Calculated properties

MgZn2Sn5O8 (Pmm2)
functional: r²SCAN+rVV10
mean bond length at the Zn site for 4-fold coordination: 1.984 Å

Hg$_{2}$MgZn$_{7}$Se$_{2}$Te$_{8}$ (Cm)
functional: GGA-PBEsol
mean bond length at the Zn site for 4-fold coordination: 2.612 Å
mean bond length at the Mg site for 4-fold coordination: 2.670 Å